* volume diffusion of copper in iridium: PBEsol (remark: the same calculation in r2SCAN missed its lab check) diffusion barrier of the Cu_IrV_Ir pair 2.46 eV